Computed values

Crystal; System; Theory; Remark; Result
F_N defect near the interface of Si₃N₄ with the polar faces of GaN; 1.2 Å inside GaN from interface 1, Si₃N₄/GaN on the (0001) Ga face; HSE06 hybrid DFT; "one site in one model; this method missed its lab check"; transition level above valence band of GaN (+2/0) 2.62 eV
an O vacancy with added F near the interface of SiO2 on GaN(1-100); 0.7 Å into the amorphous SiO2 from interface 1; TASK; "one site in one model; the same calculation in HSE06 missed its lab check"; transition level above valence band of GaN (+1/-1) 2.99 eV